Q: What does transition-state theory on HSE06-D3(BJ)//r2SCAN+rVV10 give for the reaction C4H9S* + H* → BuSH at a full inhibitor layer of butanethiol (bound by BuSH + NH2* → C4H9S* + NH3; 3.8 per nm²) on aminated monoclinic HfO<sub>2</sub>(001) with 3.8 × 10¹⁴ cm⁻² bridging NH<sub>2</sub> and 3.8 × 10¹⁴ cm⁻² bridging OH (1.06 nm² of surface per supercell) (remark: r2SCAN+rVV10 missed its lab check on layers' densities and losses; a lower path may exist; the slab has a lower form)?
A: The log10 of net reaction events per site per second at 150 °C, disregarding competing reactions is -3.7, the log10 of net reaction events per site per second at 250 °C, disregarding competing reactions is 0.7, the log10 of net reaction events per site per second at 350 °C, disregarding competing reactions is 3.5 and the log10 of net reaction events per site per second at 450 °C, disregarding competing reactions is 5.4.

Task: estimate the transition-state theory on rev-vdW-DF2//r2SCAN+rVV10 result for the reaction O-H* + MoCl5 → O-MoCl4* + HCl at a full inhibitor layer of benzoic acid (bound by PhCOOH + OH* → C7H5O2* + H2O; 3.4 per nm²) on amorphous SiO2 with 4.1 OH per nm² (1.45 nm² cell, gas at 10 Pa) (remark: not checked against measurements; a higher saddle may lie on the way; one patch of a glass that a learned potential made; the slab has a lower form; with estimated vibrations).
Answer: log10 of net reaction events per site per second at 250 °C, disregarding competing reactions -24.4, log10 of net reaction events per site per second at 400 °C, disregarding competing reactions -19.1 and log10 of net reaction events per site per second at 550 °C, disregarding competing reactions -15.7

Task: estimate the transition-state theory on r2SCAN+rVV10 result for the reaction O-H* + Mo(C6H6)2 → O-Mo(C6H6)(C6H6·H)* on O-terminated TiN(111) with 1 ML O on the sites of the next N layer and H on 1/3 of the O atoms (0.93 nm² slab cell, gas phase at 10 Pa) (remark: this method missed its lab check on sticking probabilities; a lower path may exist; a structure isn't fully relaxed; the path was followed in a higher electronic state; the product can fall back, so it assumes a further step that takes 1 s; with estimated vibrations).
Answer: log10 of net reaction events per site per second at 150 °C, disregarding competing reactions -14.9, log10 of net reaction events per site per second at 250 °C, disregarding competing reactions -14.4, log10 of net reaction events per site per second at 350 °C, disregarding competing reactions -14.0 and log10 of net reaction events per site per second at 450 °C, disregarding competing reactions -13.7